Computed values

compound  symmetry  case  method  remark  result
α-quartz germania  -  silver diffusing interstitially, singly positive  DFT (r2SCAN)  this method missed its lab check  barrier height for migration in the [0 0 1] direction 0.18 eV
zinc-blende gallium(III) arsenide  -  sodium diffusing interstitially, singly positive  RPA+ on HSE06's orbitals  -  E_mig for diffusion in three dimensions 1.01 eV
GaN  P63mc  Cr migration by the interstitial mechanism, wurtzite, charge +3, unpaired electrons: 3  hybrid DFT (HSE06)  -  energy barrier for migration within the (0 0 1) plane 2.16 eV
hexagonal GST124  R-3m  germanium diffusion via vacancies, ion charge: 2, path: the easiest  r2SCAN+rVV10 on a learned potential's paths  -  diffusion barrier 1.38 eV
AlAs  F-43m  Hf migration by the vacancy mechanism, zinc-blende, on Al's site, paired with a vacancy of Al, charge -2  DFT (r2SCAN)  -  barrier to long-range migration in three dimensions 1.83 eV; highest transition state energy for dopant hopping 0.53 eV
monoclinic zirconium dioxide  -  hydrogen diffusing interstitially, singly negative  RPA+ on HSE06's orbitals  this method missed its lab check  (1 0 0) in-plane migration barrier 1.53 eV
rutile stannic oxide  -  boron diffusing interstitially, triply positive  DFT (r2SCAN)  this method missed its lab check  barrier height for migration in the [0 0 1] direction 0.98 eV
clinopyroxene zinc metasilicate  -  zinc diffusing interstitially, ion charge: 2, path: the easiest  r2SCAN on a learned potential's paths  -  diffusion barrier 0.78 eV
SiC  -  Hf migration by the interstitial mechanism, 4H, charge 0  RPA+ on HSE06's orbitals  The lowest form's or the saddle's largest moves, in the smaller cell and then in HSE06, add up to over 0.8 Å, so HSE06's value is less sure; this method missed its lab check  (0 0 1) in-plane migration barrier 1.76 eV
GaSb  -  F migration by the interstitial mechanism, zinc-blende, charge -1  RPA+ on r2SCAN's orbitals  not checked against measurements  E_mig for diffusion in three dimensions 0.72 eV
TiO2  I41/amd  N migration by the vacancy mechanism, anatase, on O's site, paired with a vacancy of O, charge +1  DFT (r2SCAN)  The lowest form's or the saddle's largest moves, in the smaller cell and then in HSE06, add up to over 0.8 Å, so HSE06's value is less sure  ΔE_m ([0 1 0] direction) 1.70 eV; highest transition state energy for dopant hopping 0.51 eV; upper bound on the 3D migration barrier 2.53 eV
polar orthorhombic hafnia  -  phosphorus diffusing interstitially, singly negative  DFT (r2SCAN)  this method missed its lab check  barrier height for migration in the [1 0 0] direction 0.67 eV
θ-aluminum oxide  -  cobalt diffusing interstitially, net charge 0, unpaired electrons: 1  DFT (r2SCAN)  -  ΔE_m ([0 1 0] direction) 0.10 eV; two-dimensional migration barrier ΔE_m in the (2 0 -1) plane (upper limit) 1.92 eV; upper bound on the 3D migration barrier 2.48 eV
rock-salt tantalum monocarbide  -  tantalum-vacancy-assisted migration of tantalum-site molybdenum  DFT (r2SCAN)  The lowest form has the vacancy as far from the guest as the definition allows, so they may repel, and be kept together only by the definition  barrier to long-range migration in three dimensions 4.91 eV; highest transition state energy for dopant hopping 4.59 eV
ZnS  -  Ru migration by the interstitial mechanism, zinc-blende, charge 0, unpaired electrons: 2  RPA+ on r2SCAN's orbitals  this method missed its lab check  E_mig for diffusion in three dimensions 0.71 eV
zinc-blende ZnTe  -  boron diffusing interstitially, singly negative  DFT (r2SCAN)  -  barrier to long-range migration in three dimensions 0.68 eV
wurtzite beryllia  -  hafnium diffusing interstitially, doubly positive  hybrid DFT (HSE06)  -  energy barrier for migration within the (0 0 1) plane 2.14 eV
β-gallium(III) oxide  -  oxygen-vacancy-assisted migration of oxygen-site nitrogen, singly negative  DFT (r2SCAN)  this method missed its lab check  barrier height for migration in the [0 1 0] direction 3.91 eV
garnet Y3Al5O12  -  germanium diffusing interstitially, net charge +4  DFT (r2SCAN)  r2SCAN's barrier changed by -0.59 eV from the smaller supercell to the larger, so it may not be converged in the cell's size; In r2SCAN a form with the displaced host atom further from the guest, or the host further rearranged, lies up to 0.6 eV below the lowest compact form  barrier to long-range migration in three dimensions 1.41 eV
NdCo2B2  I4/mmm  boron diffusion via vacancies, path: the easiest  r2SCAN on a learned potential's paths  -  diffusion barrier 4.25 eV
β-silicon nitride  -  oxygen diffusing interstitially, net charge 0  DFT (r2SCAN)  this method missed its lab check  barrier height for migration in the [0 0 1] direction 1.11 eV
CdZn7Se8  F-43m  Se migration by the interstitial mechanism, path: the easiest  HSE06 on a learned potential's paths  -  diffusion barrier 0.08 eV
fcc rhodium metal  -  carbon diffusing interstitially  DFT (r2SCAN)  -  barrier to long-range migration in three dimensions 1.64 eV
AgZnGaSe3  Cm  silver diffusion via vacancies, ion charge: 1, path: the easiest  r2SCAN+rVV10 on a learned potential's paths  -  diffusion barrier 0.60 eV